Calculations on ZnO (hexagonal, P63mc) with 2.78% Ta occupancy on the Zn site (1.2×10²¹ cm⁻³) (periodic array of neutral dopants, at the undoped r2SCAN lattice, site symmetry 3m, no spin-orbit coupling) with HSE06 on r2SCAN geometries (remark: not checked against measurements; its carriers are neither clearly free nor bound) yield a shift of the valence band edge on doping (aligned at the host's cores) of -0.039 eV, a spectral weight kept by the valence band edge of 77 % and a share of the valence band edge on Ta of 0.1 %. With LDA on r2SCAN+rVV10 geometries, we obtain for free-standing wz-GaN(10$\bar{1}$0) (bulk space group P6_3mc, thickness of 6 cation layers) (2×1 cell, with 3 H2O taken up on each face per 33 Å² cell) (remark: the same calculation in r2SCAN+rVV10 missed its lab check) a surface energy (mean of both faces, relative to the crystal and free H2O at 0 K) of -1.16 J/m2 and an energy change from the bare film (per H2O taken up, negative if favorable) of -2.113 eV. Calculations on gaseous SiCl(OH)2 (name: chlorodihydroxosilicon) with CCSD(T)//ωB97X-D3(BJ) (remark: not checked against measurements) yield a vertical ionization energy of 8.59 eV, an adiabatic ionization energy of 7.12 eV, a vertical electron affinity of 1.09 eV, an adiabatic electron affinity of 2.05 eV and an anion vertical detachment energy of 3.29 eV. Calculations on wurtzite AlN alloyed with Sb at 4.17% of the cation sites (stress-free, one quasi-random Al46Sb2N48 cell, single domain) with r²SCAN (remark: not checked against measurements) yield a piezoelectric constant e33 of 1.02 C/m², a piezoelectric constant e31 of -0.47 C/m², a piezoelectric constant e15 of -0.17 C/m² and a piezoelectric constant e31,f of a clamped film of -0.76 C/m². With PBE0-D3(BJ) on r2SCAN+rVV10 geometries, we obtain for the reaction Si-CH3 + HCl → Si-Cl + CH4 of one molecule with one Si-CH3 bond in Si$_{30}$C$_{10}$O$_{55}$H$_{30}$ supercell representing OSG (SiCOH) with 1 terminal methyl per 3 Si (lowest found in a search over such bonds) (remark: barely checked against measurements; the glass is a bond-switching model; probably about 0.2 eV too low, to judge by coupled cluster on molecules) a transition-state energy (relative to the free gas and the empty glass) of 1.59 eV. With DFT-LDA, we obtain for wurtzite GaN with Ca on 8.33% of the cation sites and Si on 8.33% of the cation sites (stress-free, one quasi-random Ga40Ca4Si4N48 cell, single domain) (remark: not checked against measurements) a piezoelectric constant e33 of 0.84 C/m², a piezoelectric constant e31 of -0.43 C/m², a piezoelectric constant e15 of -0.36 C/m² and a piezoelectric constant e31,f of a clamped film of -0.69 C/m². With rev-vdW-DF2//r2SCAN+rVV10, we obtain for the reaction Al* + 3 F* + HNMe2(g) → Al vacancy + AlF2(NMe2)(g) + HF(g) at a top Al atom (originally bonded to 3 F and 3 O) on fluorinated α-phase Al$_2$O$_3$(0001) with 10.2 F per square nanometre (in a rebuilt form of the surface, 1.37 nm² cell) (remark: r2SCAN+rVV10 missed its lab check on which materials etch; the starting site has a lower form; the surface has many rebuilt forms, and lower ones may exist) an overall reaction energy per atom removed of 4.87 eV. With LAK on r2SCAN geometries, we obtain for a Zn atom (bonded to 4 O; to 5 O without the defect; 2.51 Å from the defect) at an O vacancy holding one H (charge +1; as H on metal; the missing O was bonded to 1 In, 2 Ga and 1 Zn; nearest metals Ga at 1.9 Å, Ga at 2.2 Å, In at 2.3 Å, Zn at 2.5 Å and Ga at 3.0 Å) in a-InGaZnO$_4$ at a low density of 4.75 g/cm³ (remark: such values missed their lab check; a learned potential made the glass) a quadrupole coupling C_Q of ⁶⁷Zn of -22.0 MHz. With harmonic transition-state theory on rev-vdW-DF2, we obtain for the reaction Al(CH3CH(CH2)CH3)2* + TiCpCl3* → Al(CH3CH(CH2)CH3)2Cl* + TiCpCl2* on Al-terminated γ-TiAl(110) (remark: this method missed its lab check on barriers; only an estimate, as no saddle converged) a log10 of the forward rate constant in s⁻¹ (200 °C, per site at unit coverages) of 5.9, a log10 of the forward rate constant in s⁻¹ (300 °C, per site at unit coverages) of 6.9, a log10 of the forward rate constant in s⁻¹ (400 °C, per site at unit coverages) of 7.6 and a log10 of the backward rate constant in s⁻¹ (300 °C, per site at unit coverages) of -0.4. Calculations on the reaction Hf(NO3)4 → HfN4O12* (with its ring open) at a full inhibitor layer of butanethiol (bound by BuSH → C4H9S* + ½ H2; 6.1 per nm²) on bare (111) face of copper (1.48 nm² cell) with r2SCAN+rVV10 (remark: a surface atom is drawn up, over an unknown barrier; an unconfirmed saddle) yield a Bader charge of the reacting Cu atom at the transition state of 0.61 e, a Bader charge of the reacting O atom at the transition state of -0.96 e and a Bader charge of the reacting N atom at the transition state of 0.56 e. Calculations on O at an interstitial site in amorphous In-Ga-Zn oxide (In:Ga:Zn = 5:1:3 at. ratio) (at a site where it rests at charge 0 as a peroxide ion, with O bonded to Zn at 2.03 Å, In at 2.18 Å, In at 2.65 Å, and O bonded to In at 2.10 Å, In at 2.16 Å) with r²SCAN (remark: a learned potential made the glass; not checked against measurements, and a related check on crystals missed; one site in one model) yield a transition level above valence band (0/-2) of 0.68 eV. Calculations on a Ge dangling bond (backed by two Ge and one O) with added F near the interface of SiO2 on Ge(001) (0.6 Å into the Ge from interface 1) with HSE (remark: one site in one model; the site was built around H, so may be tight; a lower structure may be missing; not checked against measurements) yield a binding energy (positive if bound) relative to interstitial F 7.1 Å into the Ge (Fermi level at the VBM of Ge) of 2.18 eV, a binding energy (positive if bound) relative to interstitial F 7.1 Å into the Ge (Fermi level at mid-gap of Ge) of 2.01 eV and a binding energy (positive if bound) relative to interstitial F 7.1 Å into the Ge (Fermi level at the CBM of Ge) of 1.35 eV. Calculations on a Zn atom (bonded to 4 O; 3.25 Å from the defect) at an O vacancy holding one H (charge -1; as H on metal; the missing O was bonded to 2 In, 1 Ga and 1 Zn; nearest metals In at 2.1 Å, Zn at 2.1 Å, Ga at 2.1 Å, In at 2.2 Å and Zn at 3.3 Å) in a-In–Ga–Zn–O with cation ratio In:Ga:Zn = 2:1:3 with r²SCAN (remark: not checked against measurements; a learned potential made the glass; metals trap two of the electrons, and in HSE06 such forms are almost never as stable as charge +1; includes a lasting rearrangement of the glass; without the cell's charged background, about 0.2 eV higher per unit of positive charge; with the core hole its sign may differ) yield an initial-state Zn 1s binding-energy shift (relative to its element's mean in the defect-free film) of 0.35 eV and an initial-state Zn 1s binding-energy shift (relative to the same atom without the defect) of 0.24 eV. Calculations on CH$_3$OH on the (211) surface of iridium with optB88-vdW//rev-vdW-DF2 (remark: the same calculation in rev-vdW-DF2 missed its lab check) yield an adsorption energy (negative if bound) of -0.93 eV and a formation energy (against CH4(g), H2O(g) and H2(g)) of 0.22 eV. Calculations on Cl$_{\mathrm{i}}$ migration in titanium trialuminide (TiAl$_3$) (space group I4/mmm) with r2SCAN+rVV10 on rescaled r2SCAN geometries (remark: not checked against measurements) yield a migration barrier for diffusion within the (001) plane (without zero-point energy) of 0.33 eV and a migration barrier for diffusion within the (001) plane (with zero-point energy from r2SCAN) of 0.30 eV. Calculations on the gas-phase reaction SiMe3(NEtMe) → SiHMe3 + MeN=CHMe with transition-state theory on r2SCAN-D4//PBE0-D3(BJ) (remark: not checked against measurements) yield a log10 of the high-pressure rate constant in s⁻¹ (200 °C) of -20.7, a log10 of the high-pressure rate constant in s⁻¹ (300 °C) of -14.7 and a log10 of the high-pressure rate constant in s⁻¹ (400 °C) of -10.6. Calculations on the reaction Al(CH3)(Cp)* → Al(Cp)* + CH3* on Al-terminated RuAl(100) with harmonic transition-state theory on RPBE//rev-vdW-DF2 (remark: the saddle has no imaginary mode on a rigid slab) yield a log10 of the forward rate constant in s⁻¹ (200 °C) of 9.5, a log10 of the forward rate constant in s⁻¹ (300 °C) of 10.2, a log10 of the forward rate constant in s⁻¹ (400 °C) of 10.7 and a log10 of the backward rate constant in s⁻¹ (300 °C, per site at unit coverages) of 7.2. Calculations on NH$_2$ on Rh(111) in the presence of preadsorbed EtCp (1.9 ligands/nm²) (1.57 nm² cell) with optB88-vdW//rev-vdW-DF2 (remark: the same calculation in rev-vdW-DF2 missed its lab check on clean surfaces) yield a formation energy (against NH3(g) and H2(g)) of -0.26 eV. Calculations on an O vacancy (charge 0; 4.7 Å into the amorphous SiO2 from the interface; nearest its centre are Si at 1.2 Å, Si at 1.4 Å and O at 2.1 Å) in a stack of SiO$_2$ on Si$_{0.75}$Ge$_{0.25}$(110) pseudomorphic to Si with PBEsol on HSE06 geometries (remark: atoms' shifts narrowly missed their lab check; one small model of the interface) yield an initial-state Si 2p binding-energy shift caused by the defect (one atom 1.2 Å from the defect's centre) of -0.22 eV, an initial-state Si 2p binding-energy shift caused by the defect (one atom 1.4 Å from the defect's centre) of -0.24 eV, an initial-state O 1s binding-energy shift caused by the defect (one atom 2.1 Å from the defect's centre) of 0.02 eV, an initial-state O 1s binding-energy shift caused by the defect (one atom 2.3 Å from the defect's centre) of 0.00 eV, an initial-state O 1s binding-energy shift caused by the defect (one atom 2.4 Å from the defect's centre, the lower in value of 2 sorts there) of 0.05 eV and an initial-state O 1s binding-energy shift caused by the defect (one atom 2.4 Å from the defect's centre, the higher in value of 2 sorts there) of 0.14 eV. With r²SCAN, we obtain for glide on (10$\bar{1}$0) with slip vector 1/3[$\bar{1}$2$\bar{1}$0] in cadmium sulphide (CdS) (space group P6$_3$mc) (between atomic planes 2.42 Å apart, under 3% tensile strain along the plane's normal, counting the work against that constant stress) (remark: not checked against measurements) a unstable stacking fault energy (relaxed only along the normal) of 560 mJ/m², a fraction of the slip at the energy's maximum (relaxed only along the normal) of 0.5 and a greatest restoring stress (relaxed only along the normal) of 4.50 GPa. Calculations on the phosphorus-carbon pair (PSi–CSi) in beta-silicon nitride (space group P6$_3$/m) (in its lowest form at each charge) with r²SCAN (remark: not checked against measurements) yield a relaxation volume (charge +1, Fermi level at the valence band top) of -7.8 Å³, a relaxation volume (charge +1, Fermi level at the conduction band bottom) of -5.5 Å³, a slope of the formation energy with tensile biaxial strain in the (001) plane (charge +1, Fermi level at the valence band top) of 38 meV/%, a slope of the formation energy with tensile strain under uniaxial stress along [100] (charge +1, Fermi level at the valence band top, minimum over orientations) of -63 meV/% and a slope of the formation energy with tensile strain under uniaxial stress along [100] (charge +1, Fermi level at the valence band top, maximum over orientations) of 110 meV/%. With r2SCAN+rVV10, we obtain for substitutional defect Cr_Pt in an unsupported 1T-PtSe$_2$ sheet one monolayer thick a most stable charge with Fermi level in mid gap of -1 e. With HSE, we obtain for Ag migration by the interstitial mechanism in CuAu-I ordered InGaAs2 (space group P-4m2) (an ordered alloy, path: the lowest for long-range travel, charge +1) (remark: not checked against measurements) a migration barrier of 0.36 eV. With transition-state theory on rev-vdW-DF2//r2SCAN+rVV10, we obtain for HfCl4 adsorbed on a full inhibitor layer of (dimethylamino)trimethylsilane (bound by SiMe3(NMe2) + H* → SiC3H9* + C2H7N; 2.7 per nm²) on amorphous MoO3 with 4.1 OH per nm² (a model of molybdenum's native oxide) (1.46 nm² cell, gas at 10 Pa) (remark: not checked against measurements; one patch of a glass that a learned potential made; with estimated vibrations) a log10 of the equilibrium fractional coverage by the intact molecule, ignoring reactions (250 °C) of -6.4. With ωB97M-V/SMD//B3LYP-D4 with 12 explicit outer waters, we obtain for [Cr(NH$_3$)$_5$(H$_2$O)]³⁺ in aqueous solution (octahedral, quartet) a total intrinsic atomic orbital charge on the outer waters of 0.43 e. With DD-RSH-CAM, we obtain for gadolinium at the hafnium position (GdHf) in polar orthorhombic hafnia (space group Pca2$_1$) (remark: a further charge may be stable; this method missed its lab check) a highest stable charge of 1 e and a lowest stable charge of -1 e. With r2SCAN with HSE06 band edges, we obtain for sodium in an interstitial position (Na$_{\mathrm{i}}$) in C-type scandia (with the pure elements as reservoirs) (remark: a lower state may be missing; not checked against measurements) a formation energy with Fermi level in mid gap of 0.97 eV and a most stable charge with Fermi level in mid gap of 1 e. With rev-vdW-DF2, we obtain for the dissociation of adsorbed Al(CH$_3$)$_3$ into adsorbed Al(CH$_3$)$_2$ and CH$_3$ on mixed Al/Co-terminated CoAl(110) precovered with 14.3 aluminum atoms per nm² (0.91 nm² cell) (remark: this method missed its lab check on clean surfaces' barriers; no saddle, as the path falls straight to the products; DFT didn't follow the whole path; the top lies below the separated reactants or products) an energy of the proposed path's top relative to the gas-phase reactant of -1.38 eV. With harmonic transition-state theory on r2SCAN+rVV10//rev-vdW-DF2, we obtain for the decomposition of surface-bound Al(CH$_3$)F$_2$ to surface-bound Al(CH$_3$)F and fluorine adatom on W(110) (remark: the same calculation in rev-vdW-DF2 missed its lab check on barriers) a log10 of the forward rate constant in s⁻¹ (200 °C) of 5.9, a log10 of the forward rate constant in s⁻¹ (300 °C) of 7.1, a log10 of the forward rate constant in s⁻¹ (400 °C) of 8.1, a log10 of the backward rate constant in s⁻¹ (300 °C, per site at unit coverages) of 10.8 and a log10 of the reaction probability per collision from the gas (300 °C) of 0.0. Calculations on tetragonal (P42/nmc) HfO$_2$:Co with Co at a cation-site fraction of 6.25% and compensating V_O at an O-site fraction of 3.12% (stress-free, one quasi-random Hf30Co2O62 cell) with r2SCAN+rVV10 (remark: this method missed its lab check; the tetragonal cell is distorted, and is tetragonal only on average) yield a mean static permittivity (at fixed strain) of 31.9, a lowest principal static permittivity (at fixed strain) of 19.4, a middle principal static permittivity (at fixed strain) of 31.0 and a highest principal static permittivity (at fixed strain) of 45.1. With LAK on r2SCAN geometries, we obtain for a Zn atom (bonded to 5 O; 2.97 Å from the defect) at an O vacancy holding one H (charge +1; as H on metal; the missing O was bonded to 2 In and 2 Zn; nearest metals Zn at 2.0 Å, In at 2.3 Å, Zn at 2.4 Å, In at 2.5 Å and Zn at 2.9 Å) in a-In–Ga–Zn–O with cation ratio In:Ga:Zn = 5:1:6 (remark: such values missed their lab check; a learned potential made the glass) a quadrupole coupling C_Q of ⁶⁷Zn of -19.2 MHz. With optB88-vdW//rev-vdW-DF2, we obtain for the reaction Ru(acac)(CO)* → Ru(acac)* + CO* on Ru(0001) (acac: acetylacetonate) (remark: this method puts whole depositions too far uphill) a reaction energy (each species adsorbed separately) of 0.14 eV.